{"compound": "a-HfO₂ slab with 6.7 surface OH per nm²", "system": "(cyclopentadienyl)tris(dimethylamido)hafnium adsorbed on a full inhibitor layer of 1-octanethiol (bound by OctSH + OH* → C8H17S* + H2O; 4.2 per nm²), less one molecule per cell,, 1.19 nm² cell", "method": "optB88-vdW//r2SCAN+rVV10", "remark": "not checked against measurements; one patch of a glass that a learned potential made", "molecular adsorption energy (negative if bound) [eV]": -1.21}
{"compound": "W (110), bare", "system": "(cyclopentadienyl)tris(dimethylamido)hafnium adsorbed on a full inhibitor layer of benzenethiol (bound by PhSH → C6H5S* + ½ H2; 2.0 per nm²), 1.48 nm² cell", "method": "optB88-vdW//r2SCAN+rVV10", "remark": "not checked against measurements", "molecular adsorption energy (negative if bound) [eV]": -1.04}
{"compound": "α-cristobalite SiO2(101) with 4.9 single silanols per nm²", "system": "tricarbonyl(trimethylenemethane)ruthenium adsorbed on a full inhibitor layer of (dimethylamino)trimethylsilane (bound by SiMe3(NMe2) + H* → SiC3H9* + C2H7N; 2.5 per nm²), 1.63 nm² cell", "method": "ωB97M-V//r2SCAN+rVV10", "remark": "not checked against measurements", "molecular adsorption energy (negative if bound) [eV]": -0.52}
{"compound": "clean TiN(100)", "system": "RuO4 adsorbed on a full inhibitor layer of butyltrihydroxysilane (bound by Si(nBu)(OH)3 → SiC4H11O3* + ½ H2; 5.6 per nm²), less one molecule per cell,, 1.78 nm² cell", "method": "rev-vdW-DF2//r2SCAN+rVV10", "remark": "not checked against measurements; includes a rearrangement of the surface; its electronic state is in doubt; the adsorbed precursor is ionized, so this holds only at about one per cell", "molecular adsorption energy (negative if bound) [eV]": -1.10}